DFT (r2SCAN) run on NpB6 (Pm-3m) finished: total magnetic moment per atom = 0.00 μB/atom